Computed values

We ran r2SCAN+rVV10 on C2H2(ads) on clean W(110) (molecularly adsorbed at 0.88 per nm²) and found that its shortest C_ads–W_surf bond distance is 2.15 Å, its largest adsorption-induced change in C-C bond length is 0.236 Å and its largest C-H bond length change upon adsorption is 0.032 Å.